First-principles data

| Formula | System | Theory | Remark | Result |
|---|---|---|---|---|
| free-standing Hf₀.₅Zr₀.₅O₂ slab (parent phase: monoclinic P21/c, orientation: (111), cation layers: 5) | alternating Hf and Zr planes, 6 H₂O adsorbed per 49 Å² cell on each surface | r2SCAN+rVV10 | the same calculation in HSE06 missed its lab check; some molecules are loosely bound and turn easily; sensitive to the arrangement of H; the k-mesh can miss a band edge | ionisation energy (from the bulk band edge, face with the higher vacuum level) 6.14 eV; ionisation energy (from the bulk band edge, face with the lower vacuum level) 6.10 eV |
| free-standing ZrO₂ slab (parent phase: monoclinic P21/c, orientation: (001), cation layers: 6) | NH groups replacing surface oxygen one for one, 1 per 27 Å² on each face | r2SCAN+rVV10 | the same calculation in HSE06 missed its lab check; sensitive to the arrangement of H; the k-mesh can miss a band edge | ionisation energy (from the bulk band edge, mean of both faces) 6.65 eV |
| a free-standing (100) film of 2 cation layers cut from antipolar orthorhombic (Pbca) HfO2 | indexed on a 10.0 × 5.2 × 5.0 Å cell, bare | one-shot HSE06 on r2SCAN+rVV10 orbitals and geometries | not checked against measurements; the k-mesh can miss a band edge | ionisation energy (mean of both faces) 8.26 eV; electron affinity (mean of both faces) 2.76 eV; calculated band gap (counting any surface states) 5.51 eV |
| freestanding (101̄0)-oriented film of wurtzite AlN (P63mc, 6 cation layers thick) | p(3×2) cell, clean slab | one-shot HSE06 on r2SCAN+rVV10 orbitals and geometries | this method missed its lab check; the k-mesh can miss a band edge | ionisation energy (from the bulk band edge, mean of both faces) 6.83 eV |
| 2-cation-layer rutile (P42/mnm) GeO₂(101) slab in vacuum | without adsorbed species | one-shot HSE06 on r2SCAN+rVV10 orbitals and geometries | not checked against measurements; the film left that phase as it relaxed, and what it became depends on the search; the k-mesh can miss a band edge | ionisation energy (mean of both faces) 9.39 eV; electron affinity (mean of both faces) 4.16 eV; calculated band gap (counting any surface states) 5.23 eV |
| polar o-phase (Pca21) HfO₂ (001) film with 6 layers of metal ions and vacuum on both sides | polar c axis, 1×2 supercell, 2 OH⁻ adsorbed on the positive surface and as many H⁺ on the negative, 2 Sm substituting for Hf and 1 O vacancy, all per 52 Å² cell, dopants in the central layers | one-shot HSE06 on r2SCAN+rVV10 orbitals and geometries | not checked against measurements; the doped film is only metastable; sensitive to the arrangement of H; the k-mesh can miss a band edge; 4f levels left out | ionisation energy (polarization's positive face) 7.38 eV; ionisation energy (polarization's negative face) 7.76 eV; electron affinity (polarization's positive face) 1.99 eV; electron affinity (polarization's negative face) 2.38 eV; calculated band gap (counting any surface states) 5.39 eV |
| a free-standing (101) film of 6 cation layers cut from tetragonal (P42/nmc) HfO2 | indexed on a 3.6 × 3.6 × 5.2 Å cell, bare, doped with 2 Nd for Hf and 1 O vacancy per 45 Å² cell, dopants in the middle layers | r2SCAN+rVV10 | not checked against measurements; includes the doped film's leaving its phase; the k-mesh can miss a band edge; 4f levels left out | ionisation energy (face with the higher vacuum level) 6.89 eV; ionisation energy (face with the lower vacuum level) 6.43 eV; electron affinity (face with the higher vacuum level) 2.59 eV; electron affinity (face with the lower vacuum level) 2.13 eV; calculated band gap (counting any surface states) 4.30 eV |
| freestanding anatase (I41/amd) TiO₂ (112) slab with 6 cation layers | HF adsorbed on both faces, 3 per 29 Å² on each | one-shot HSE06 on r2SCAN+rVV10 orbitals and geometries | this method missed its lab check; some molecules are loosely bound and turn easily; sensitive to the arrangement of H; the k-mesh can miss a band edge | ionisation energy (from the bulk band edge, mean of both faces) 8.79 eV |
| a free-standing (100) film of 5 cation layers cut from cubic (fluorite, Fm-3m) CeO2 | bare | HSE06 on r2SCAN+rVV10 geometries | this method missed its lab check; the k-mesh can miss a band edge | ionisation energy (from the bulk band edge, mean of both faces) 8.29 eV |
| 6-cation-layer rutile (P42/mnm) SnO₂(101) slab in vacuum | biaxially strained by -2%, no adsorbates | one-shot HSE06 on r2SCAN+rVV10 orbitals and geometries | this method missed its lab check; the k-mesh can miss a band edge | ionisation energy (from the bulk band edge, mean of both faces) 8.76 eV |
| polar o-phase (Pca21) ZrO₂ (100) film with 6 layers of metal ions and vacuum on both sides | gadolinium substituted for zirconium in the second cation layer, 2 Gd and 1 oxygen vacancy per 51 Å² (1×2) cell, bare surfaces, polar axis along c | one-shot HSE06 on r2SCAN+rVV10 orbitals and geometries | not checked against measurements; the doped film is only metastable; the k-mesh can miss a band edge; 4f levels left out | ionisation energy (face near the dopants) 7.94 eV; ionisation energy (far face) 8.34 eV; electron affinity (face near the dopants) 2.95 eV; electron affinity (far face) 3.35 eV; calculated band gap (counting any surface states) 4.99 eV |
| free-standing HfO₂ slab (parent phase: monoclinic P21/c, orientation: (1̄11), cation layers: 6) | bare, doped with 1 Al for Hf and 1 F for O per 44 Å² cell, dopants in the second cation layer | r2SCAN+rVV10 | not checked against measurements; the k-mesh can miss a band edge | ionisation energy (face near the dopants) 6.89 eV; ionisation energy (far face) 6.84 eV; electron affinity (face near the dopants) 2.69 eV; electron affinity (far face) 2.65 eV; calculated band gap (counting any surface states) 4.19 eV |